At the MACE-MPA-0 (machine-learned potential) level, NbWSi4 (space group Cmmm) shows a minimum optical phonon frequency ω_min at the Γ point (imaginary modes negative) of 149.1 cm^-1.
At the PET-MAD-S 1.6 (machine-learned potential) level, CaGa2GeTe (space group P63mc) shows a minimum optical phonon frequency ω_min at the Γ point (imaginary modes negative) of 35.25 cm^-1.
At the PBEsol level, HgZnS2 (space group P3m1) shows a minimum optical phonon frequency ω_min at the Γ point (imaginary modes negative) of 36.81 cm^-1.
According to MACE-MPA-0+D3(BJ) (machine-learned potential), Bi2Sb2STe5 (space group Pm) has a minimum optical phonon frequency ω_min at the Γ point (imaginary modes negative) of 42.10 cm^-1.
At the EAM (force field) level, CoAg (space group P4/nmm) shows a minimum optical phonon frequency ω_min at the Γ point (imaginary modes negative) of 94.32 cm^-1.
According to PET-MAD-S 1.6 (machine-learned potential), Mo3WSi8 (space group Immm) has a minimum optical phonon frequency ω_min at the Γ point (imaginary modes negative) of 180.4 cm^-1.
According to PET-MAD-S 1.6+D3(BJ) (machine-learned potential), Cu2WS2Se2 (space group Fmm2) has a minimum optical phonon frequency ω_min at the Γ point (imaginary modes negative) of 76.38 cm^-1.
According to PBEsol, CsFe2SiAs (space group I4mm) has a minimum optical phonon frequency ω_min at the Γ point (imaginary modes negative) of 71.78 cm^-1.
At the PBE level, HfZr2N3 (space group I4/mmm) shows a minimum optical phonon frequency ω_min at the Γ point (imaginary modes negative) of 141.0 cm^-1.
At the PET-MAD-S 1.6+D3(BJ) (machine-learned potential) level, SrCaSbI (space group P4/mmm) shows a minimum optical phonon frequency ω_min at the Γ point (imaginary modes negative) of 48.38 cm^-1.
At the PET-OMAD-S (machine-learned potential) level, Ti2AuCu (space group P4mm) shows a minimum optical phonon frequency ω_min at the Γ point (imaginary modes negative) of 133.7 cm^-1.
At the PET-OMAD-S (machine-learned potential) level, Si3C2Ge (space group I-4m2) shows a minimum optical phonon frequency ω_min at the Γ point (imaginary modes negative) of 144.1 cm^-1.